Computed values

Experiment gives Fe2Sr2O5 (Ima2) a formation enthalpy of -509.6 kcal/mol (298 K). r2SCAN meta-GGA predicts that brownmillerite-type Fe2Sr2O5 [Ima2, #46] has a formation energy per atom of -2.39 eV atom⁻¹. r2SCAN+rVV10 predicts that IrSr2Si [R3m, #160] has a formation energy per atom of -0.58 eV atom⁻¹.